Relaxed structures from a DFT study of Al(CH3)2Cl adsorbed on Al/Ni-terminated NiAl(110) precovered with 1.2 iPr-dad per nm²

They can include metastable forms and reference structures, such as a clean host or a free molecule. Learned potentials proposed many of the starting structures, and made any amorphous part.

A slab (Al57C18ClH38N4Ni56), relaxed in rev-vdW-DF2 with the first 56 atoms held:
174
Lattice="14.112 0 0 -4.704 11.6418 0 0 0 30" pbc="T T F"
Ni 0 0 6
Ni 7.056 0 6
Al 4.704 0.832 6
Al 11.76 0.832 6
Ni 2.352 1.663 6
Ni 9.408 1.663 6
Al 0 2.495 6
Al 7.056 2.495 6
Ni 4.704 3.326 6
Ni 11.76 3.326 6
Al 2.352 4.158 6
Al 9.408 4.158 6
Ni 0 4.989 6
Ni 7.056 4.989 6
Al -2.352 5.821 6
Al 4.704 5.821 6
Ni 2.352 6.652 6
Ni 9.408 6.652 6
Al 0 7.484 6
Al 7.056 7.484 6
Ni -2.352 8.316 6
Ni 4.704 8.316 6
Al 2.352 9.147 6
Al 9.408 9.147 6
Ni 0 9.979 6
Ni 7.056 9.979 6
Al -2.352 10.81 6
Al 4.704 10.81 6
Ni 3.528 0 8.037
Ni 10.584 0 8.037
Al 1.176 0.832 8.037
Al 8.232 0.832 8.037
Ni 5.88 1.663 8.037
Ni 12.936 1.663 8.037
Al 3.528 2.495 8.037
Al 10.584 2.495 8.037
Ni 1.176 3.326 8.037
Ni 8.232 3.326 8.037
Al -1.176 4.158 8.037
Al 5.88 4.158 8.037
Ni 3.528 4.989 8.037
Ni 10.584 4.989 8.037
Al 1.176 5.821 8.037
Al 8.232 5.821 8.037
Ni -1.176 6.652 8.037
Ni 5.88 6.652 8.037
Al 3.528 7.484 8.037
Al 10.584 7.484 8.037
Ni 1.176 8.316 8.037
Ni 8.232 8.316 8.037
Al -1.176 9.147 8.037
Al 5.88 9.147 8.037
Ni -3.528 9.979 8.037
Ni 3.528 9.979 8.037
Al 1.176 10.81 8.037
Al 8.232 10.81 8.037
Ni 9.407 1.664 10.024
Al 9.413 4.141 10.032
Ni 7.08 4.998 10.009
Al 4.729 5.85 10.029
Ni 9.395 6.634 10.03
Ni 2.373 6.671 10.008
Al 0 7.486 10.023
Ni -2.373 8.301 10.008
Ni 4.715 8.336 10.03
Al 9.382 9.12 10.029
Ni 7.03 9.972 10.008
Al 4.697 10.828 10.032
Ni 7.023 0.019 10.116
Al 4.687 0.839 10.121
Al 11.76 0.834 10.078
Al 0.018 2.491 10.123
Al 7.055 2.494 10.079
Ni 4.707 3.332 10.072
Ni 11.791 3.308 10.115
Al 2.357 4.182 10.057
Al 11.754 5.809 10.067
Al 7.055 7.485 10.06
Al 2.356 9.161 10.066
Al -2.357 10.789 10.058
Ni 9.405 11.639 10.073
Ni 2.353 1.665 10.18
Ni -0.016 4.947 10.158
Ni 0.015 10.024 10.155
Ni 3.611 5.083 11.944
Ni -1.153 6.669 11.945
Ni 1.151 8.305 11.945
Ni -3.613 9.891 11.944
Ni 8.259 3.367 11.977
Ni 10.513 4.98 11.955
Ni 5.883 6.694 11.993
Ni 8.225 8.277 11.993
Ni 3.593 9.992 11.956
Ni 5.852 11.604 11.976
Ni 5.935 1.633 12.064
Ni 12.878 1.695 12.062
Ni 1.262 3.418 12.082
Al 5.947 4.24 12.078
Al 1.232 5.882 12.133
Al -1.233 9.094 12.134
Al 8.163 10.731 12.077
Ni -1.254 11.559 12.081
Al 1.141 0.707 12.173
Al 8.271 0.86 12.173
Al 10.543 2.47 12.174
Al 3.565 2.626 12.178
Al 8.219 5.83 12.211
Al 10.581 7.444 12.176
Al 3.528 7.528 12.179
Al 5.889 9.142 12.208
Al -1.299 4.199 12.355
Al 1.292 10.773 12.363
N 0.083 1.428 13.622
N 4.628 1.905 13.626
C 3.858 0.706 13.966
C 0.851 2.628 13.963
H 5.626 3.582 14.332
N -0.927 4.3 14.278
N 0.924 10.672 14.295
H 8.487 11.397 14.327
H 2.931 0.946 14.5
H 1.776 2.392 14.503
H -1.717 6.216 14.48
H 1.631 8.725 14.515
C 0.263 3.798 14.553
C -0.26 11.182 14.569
H 3.513 10.371 14.683
C 13.716 0.619 14.79
C 5.117 2.708 14.795
H 10.583 4.538 14.782
H 6.966 1.582 14.998
H 11.883 1.761 15.036
H -3.304 11.057 15.004
H 3.316 3.901 15.06
C -1.534 5.342 15.139
C 1.52 9.624 15.155
H 0.896 4.301 15.3
H -0.893 10.69 15.323
C 0.738 0.035 15.63
C 6.165 1.987 15.634
C 11.217 4.844 15.63
C 2.922 10.078 15.565
C 12.692 1.343 15.655
C 3.992 3.27 15.66
H 0.292 6.242 15.947
H 1.329 0.823 16.124
H 3.411 2.471 16.15
H -0.293 8.828 16.103
H 3.454 9.249 16.061
H 5.72 1.159 16.208
H 13.156 2.162 16.226
H 10.694 5.65 16.168
H 11.332 3.984 16.308
C -0.654 5.799 16.292
H 2.873 10.934 16.257
H 12.254 0.636 16.377
H 6.611 2.692 16.353
C 0.691 9.239 16.374
H -4.383 11.035 16.419
H 4.413 3.9 16.458
H 5.85 6.297 16.644
H -1.192 6.57 16.863
H 1.229 8.459 16.935
H -0.419 4.977 16.987
H 0.543 10.097 17.051
C 5.924 6.326 17.744
H 6.826 6.899 18
H 6.07 5.288 18.079
Cl 2.526 5.947 18.28
Al 4.308 7.102 18.506
H 3.991 9.626 18.658
C 4.121 8.822 19.405
H 5.012 9.08 19.997
H 3.239 8.846 20.064
